First-principles data

When Cu on Ge's site in PtGe2Te2I2Cl2 (space group P-3m1) is calculated with derived from HSE06, and from a hydrogen-like model (on r²SCAN+rVV10's band mass), and from the study of a defect (r²SCAN+rVV10, against HSE06's band edges), the E_f(ionized Cu, E_F = E_VBM) is -0.46 eV.